hybrid DFT (HSE06) predicts that the (10-17) surface of SrCaSeS (space group R3m) (ending in half a plane of Ca over Se, from the bulk band edges) has an ionization energy of 4.94 eV. DFT (r2SCAN) gives the (01-12) surface of rhombohedral holmium oxyfluoride (outermost layer OF, subsurface Ho, from the bulk band edges) (remark: 4f levels left out) an ionization energy of 6.93 eV. r2SCAN+rVV10 gives CmHCl2 (space group R3m) a volume of 20.6 Å³/atom. DFT (r2SCAN) predicts that an interstitial hydrogen atom paired with a vacant hafnium site in monoclinic hafnia (remark: the host may rearrange around v_Hf–H_i(+1); the host may rearrange around v_Hf–H_i(0)) has a transition level above valence band (+1/0) of 0.25 eV. DFT (r2SCAN) gives a neutral O vacancy in Sr2Nb5O9 (space group P4/mmm) (site 2h at 0.5 0.5 0.16, O-rich) a defect formation energy of 6.18 eV. r2SCAN with HSE06 band edges gives cesium-site barium in perovskite cesium calcium fluoride (remark: further charges may be stable) a transition level above valence band (+1/0) of 8.19 eV and a transition level below conduction band (+1/0) of 1.05 eV. r2SCAN+rVV10 predicts that a random mixed crystal of ZnSe0.111Te0.889 (space group F-43m) has a mixing energy of 7.0 meV/atom, an interaction parameter of 0.143 eV per shared site, a density of 5.68 g/cm³ and a volume above Vegard's law of -0.1 %. DFT (r2SCAN) gives a neutral vacant zirconium site in NaZnZr2F11 (space group C2/m) (under zirconium-rich conditions) a defect formation energy of 22.07 eV.